First-principles data

compound & space group & system & functional & ¹⁴N Fermi contact hyperfine constant [MHz] & ¹⁴N dipolar HFCC A_dip (A∥ = A_iso + 2A_dip) [MHz] & CQ(¹⁴N) [MHz] & net spin within the atom's Voronoi cell [electrons] \\
\hline
wurtzite AlN & P63mc & Mn on Al's site, charge +2, spin 1, about C3v symmetry, nucleus: N with 4 Al at 1.87 to 1.90 Å, 3.66 Å from the atom with the most spin, mean of 6 alike & PBEsol on HSE06 geometries & 0.46 & 0.18 & 0.09 & 0.005 \\